Calculations on thermal atomic layer deposition of WSi₂ from W(CO)₆, followed by SiCl₄ and then H₂, on the Si-terminated (112) surface of tetragonal WSi₂ (doses: 10 Pa for 2 s then 100 Pa for 10 s then 100 Pa for 10 s, with 5 s purges) with a mean-field microkinetic model on r²SCAN+rVV10//rev-vdW-DF2 (worse than guessing on published processes) (remark: this model missed its lab check; growth from the precursor alone may be false; the model has no sink for the precursor's carbon, so any that stays limits growth; no growth of WSi2, with solid C favoured; that may be false, as this functional puts deposition too far uphill) yield a net per-cycle Si growth at 100 °C of 0.00 atoms/nm² and a net per-cycle W growth at 100 °C of 0.00 atoms/nm².
Calculations on the Ti(CH₃)Cl₃/SiH₂I₂ thermal ALD process for TiSi₂ on Si-terminated TiSi₂(111) (C54 phase) (doses: 10 Pa for 2 s then 100 Pa for 10 s, with 5 s purges) with a mean-field microkinetic model on r²SCAN+rVV10//rev-vdW-DF2 (worse than guessing on published processes) (remark: this model missed its lab check; the model has no sink for the precursor's carbon, so any that stays limits growth; saturation is unsure, as dense layers rebuild the surface; no growth of TiSi2, with solid C favoured; that may be false, as this functional puts deposition too far uphill) yield a net per-cycle Si growth at 100 °C of 0.00 atoms/nm², a net per-cycle Ti growth at 100 °C of 0.00 atoms/nm², a net per-cycle Si growth at 200 °C of 0.00 atoms/nm², a net per-cycle Ti growth at 200 °C of 0.00 atoms/nm², a net per-cycle Si growth at 300 °C of 0.00 atoms/nm² and a net per-cycle Ti growth at 300 °C of 0.00 atoms/nm².
With a mean-field microkinetic model on RPBE//rev-vdW-DF2 (worse than guessing on published processes), we obtain for thermal TiSi ALD on Si-terminated TiSi(210) (b < c < a) using a TiI₄/SiH₃N(CH₃)₂ pulse sequence (doses: 10 Pa for 2 s then 100 Pa for 10 s, with 5 s purges) (remark: this model missed its lab check; saturation is unsure, as dense layers rebuild the surface; no growth of TiSi; that may be false, as this functional puts deposition too far uphill) a net per-cycle Si growth at 100 °C of 0.00 atoms/nm², a net per-cycle Ti growth at 100 °C of 0.00 atoms/nm², a net per-cycle Si growth at 200 °C of 0.00 atoms/nm², a net per-cycle Ti growth at 200 °C of 0.00 atoms/nm², a net per-cycle Si growth at 300 °C of 0.00 atoms/nm² and a net per-cycle Ti growth at 300 °C of 0.00 atoms/nm².
Calculations on the TaSi₂ film grown by thermal ALD from successive Ta(CH₃O)₅, SiH₄ and H₂ exposures, in that order, on Si-terminated TaSi₂(101̄2) (doses: 10 Pa for 2 s then 100 Pa for 10 s then 100 Pa for 10 s, with 5 s purges) with a mean-field microkinetic model on r²SCAN+rVV10//rev-vdW-DF2 (worse than guessing on published processes) (remark: this model missed its lab check; growth from the precursor alone may be false; the model has no sink for the precursor's carbon, so any that stays limits growth; saturation is unsure, as dense layers rebuild the surface; no growth of TaSi2, with solid SiC favoured; that may be false, as this functional puts deposition too far uphill) yield a net per-cycle Si growth at 200 °C of 0.00 atoms/nm², a net per-cycle Ta growth at 200 °C of 0.00 atoms/nm², a net per-cycle Si growth at 300 °C of 0.00 atoms/nm² and a net per-cycle Ta growth at 300 °C of 0.00 atoms/nm².